Si(100)-(2×1), with one OH and one H on each dimer, and every OH on the same side of the row, N atom (in C11H24N3Zr; bonded to 2 C and Zr; accepting an H bond from O; one of 2 alike) of reacted ZrCp(NMe2)3 (turned into C11H24N3Zr (with H from the slab, on O)), coverage 0.85 per nm² | HSE06 ΔSCF on r2SCAN+rVV10 geometries (remark: not checked against measurements; the surface is metastable, as it has a lower form; other products may be lower) | N 1s core-level binding-energy shift relative to N bonded to 2 C and Zr in gaseous ZrCp(NMe2)3, averaged over 3 such atoms -0.68 eV
monoclinic gallium oxide, lithium substitutional on gallium paired with an oxygen-site vacancy (Li_Ga–V_O), charge +2, spin 1, on the Ga site with 4 O at a mean 1.84 Å and the O site with 3 Ga at a mean 1.91 Å, about Cs symmetry, nucleus: Ga with 4 O at 1.83 to 1.89 Å, 1.89 Å from the atom with the most spin, mean of 2 alike | hybrid DFT (HSE06) (remark: the isotropic part lacks core polarization) | gallium-69 hyperfine parameter along the principal axis of weakest coupling -35.2 MHz | intermediate-magnitude principal value of the ⁶⁹Ga hyperfine tensor -36.5 MHz | gallium-69 hyperfine parameter along the principal axis of strongest coupling -37.5 MHz
H₂O* → OH* + H* on acac-precovered Ru(0001) (2.5 acac/nm²), 1.59 nm² cell, acac: acetylacetonate | RPBE//rev-vdW-DF2 (remark: not checked against measurements) | surface reaction energy ΔE, each adsorbate in its own cell -0.35 eV
rutile titanium dioxide (space group P4₂/mnm), aluminum substitutional on titanium paired with an interstitial hydrogen atom (Al_Ti–Hᵢ), charge +1, spin 1/2, about C1 symmetry, nucleus: O with 1 Al at 1.94 Å and 2 Ti at 2.14 to 2.16 Å, with the most spin | hybrid DFT (HSE06) | ¹⁷O principal hyperfine coupling constant (smallest in magnitude) 76.5 MHz | principal component of A(¹⁷O) with the second-largest magnitude 77.6 MHz | ¹⁷O principal hyperfine coupling constant (largest in magnitude) -313 MHz | core-polarization contribution to the ¹⁷O isotropic hyperfine coupling constant 111 MHz
the gas-phase ligand exchange GeCl4 + SiF4 → GeCl3F + SiClF3 | ωB97M-V//ωB97X-D3(BJ) (remark: not checked against measurements) | enthalpy of reaction at 298 K 57.4 kJ mol⁻¹ | molar Gibbs energy change on reaction at 100 °C and a pressure of 1 bar 48.2 kJ mol⁻¹ | molar Gibbs energy change on reaction at 200 °C and a pressure of 1 bar 45.6 kJ mol⁻¹ | molar Gibbs energy change on reaction at 300 °C and a pressure of 1 bar 42.9 kJ mol⁻¹ | molar Gibbs energy change on reaction at 400 °C and a pressure of 1 bar 40.3 kJ mol⁻¹
isolated Cu adatom on Rh(111) covered with 0.25 ML of O | DFT-PBEsol (remark: the added element's arrangement is assumed) | adatom–Rh bond length (shortest) at the most stable site 2.42 angstrom | vertical adatom height in the most favourable adsorption site, referenced to the clean surface's outermost atom 0.67 angstrom | q_Bader at the most stable adsorption site 0.25 e | magnitude of the adatom's Hirshfeld magnetic moment (spin only) at the lowest-energy site 0.00 Bohr magnetons
N adatom on clean Au(111), 0.86 adsorbates per nm² | r2SCAN+rVV10 (remark: the real surface's reconstruction is left out) | Bader net charge on the adsorbed molecule or its fragments -0.68 e | work function shift upon adsorption 0.15 eV | absolute net spin population of the adsorbate from Hirshfeld analysis 0.00 Bohr magnetons
(0001) surface of β-Si₃N₄ with NH₂ and NH coverages of 6.0 and 6.0 nm⁻², adsorbed product of the step N-Si(SiCl3)Cl2* + N2H4 → N-Si(SiCl3)Cl(NHNH2)* + HCl (earlier: Si2Cl6 binds at N-H and loses Cl as HCl; SiCl3 = trichlorosilyl), adsorbate coverage of 0.67 per nm² | r2SCAN on r2SCAN+rVV10 geometries (remark: the product may have lower forms) | ΔE_vac (adsorbate-covered minus adsorbate-free surface) 0.51 eV
amorphous HfO₂ surface with F at an areal density of 6.7 atoms/nm², surface F atom (bonded to Hf; 1.7 Å below the adsorbate-free surface's top heavy atom) beside intact adsorbed AsH3, adsorbate coverage of 0.84 per nm² | r2SCAN+rVV10 (remark: one small patch, and a learned potential made the glass; the surface is metastable, as it has a lower form; a bond of the surface opens) | F–Hf bond length 1.96 angstrom
a-InGaZnO (In:Ga:Zn = 2:3:1), Ga atom (neighbours O at 1.88, 1.96, 1.97 and 1.98 Å; H at 1.66 Å; nearest metal Zn at 2.91 Å; 1.66 Å from the defect) at an O vacancy holding one H (charge +1; as H on metal; the missing O was bonded to 1 In, 2 Ga and 1 Zn; nearest metals Ga at 2.0 Å, Zn at 2.1 Å, In at 2.3 Å, Ga at 2.4 Å and Ga at 3.4 Å) | LAK on r2SCAN geometries (remark: such values missed their lab check; a learned potential made the glass; includes a lasting rearrangement of the glass) | ⁷¹Ga C_Q 20.1 MHz | EFG asymmetry parameter η 0.77
4H-SiC (space group P63mc), Gd on C's site, 4H polytype, quasi-cubic (k) C site, charge +2, 1 unpaired electron, Gd relaxed off the site, no free-carrier scattering, 1e20 defects/cm³, averaged over directions | PBEsol (partly with r2SCAN force constants) + T-matrix and Boltzmann transport (remark: the same calculation in r2SCAN missed its lab check on dopants that give free carriers; the defect's scattering is probably a little low; leaves out scattering by the defect's spin or reorientation; may not be converged in the phonon mesh; from a small supercell, whose images affect the defect strongly; rough, as its distortion may be an artifact of one k-point) | lattice thermal conductivity at room temperature with defect scattering from force-constant changes only 131 W/mK
MgZn₇Se₈ (space group F4̄3m), antimony substitutional on magnesium (Sb_Mg), ordered phase of the alloy | DFT (r2SCAN) | unpaired electron number in the q = +2 state 1 | unpaired electron number in the q = +1 state 0.0 | unpaired electron number in the q = 0 state 1 | Sb local moment for q = +2 (PAW sphere) 0.10 Bohr magnetons | Sb local moment for q = 0 (PAW sphere) 0.31 Bohr magnetons
amorphous GeSe2, one CO2 molecule | transition-state theory on r2SCAN on r2SCAN+rVV10 geometries (remark: not checked against measurements; a learned potential made the glass; may hold only below about 10^5 Pa; uncertain by an order of magnitude or more; a real film may be far more permeable; in some cells counted from a lower form of the glass, or the top is approximate, as no saddle converged) | log10 P (P in mol m⁻¹ s⁻¹ Pa⁻¹, dilute gas, 25 °C, median of 5 cells) -28.6
alpha-Al2O3 (space group R-3c), Ag on Al's site, charge 0, spin 1, about C3 symmetry, nucleus: O with 3 Al at 1.82 to 1.95 Å and 1 Ag at 2.04 Å, 2.04 Å from the atom with the most spin, mean of 3 alike | hybrid DFT (HSE06) | l = 1 component of the spin population in the atom's PAW sphere 0.157 electrons
tetragonal barium titanate, interstitial chromium atom (Crᵢ) | DD-RSH-CAM (remark: the perfect host is probably unstable at 0 K; a lower state may be missing; less sure for a partly filled d or f shell; this method missed its lab check) | trap level E_t − E_v (2+/1+) 3.71 eV | trap depth E_c − E_t (2+/1+) 0.61 eV
alpha-cristobalite SiO₂ (101) surface carrying 4.9 × 10¹⁴ single silanols/cm², band of the symmetric C-H stretch of CH3 bonded to N (6 modes per cell) at the reacting site before the step O-Mo(NMe2)3* → O-MoH(NMe2)2* + MeN=CH2 (earlier: Mo(NMe2)4 binds at O-H and loses NMe2 as HNMe2), supercell cross-section 1.6 nm² | r2SCAN+rVV10 | average length of the stretching bonds 1.099 angstrom | Cartesian IFC between the bonded atoms in the bond direction 28.2 eV/Å²